- Cl on S's site near the interface of amorphous HfO2 on monolayer MoS2, defect depth 1.3 Å from interface 1, host monolayer MoS2: HSE06+D3(BJ) (remark: one site in one model; a metastable level; includes a wider rearrangement of the stack; this method missed its lab check) trap level E_t(0/-1) measured from E_V of the MoS2 monolayer 2.02 eV